First-principles data

SCAN gives rhombohedral LaTi2BiO6 in R32 (-0.8% isotropic strain within the (0001) plane) a DOS within ~0.2 eV of EF of 0.446 states/eV per atom.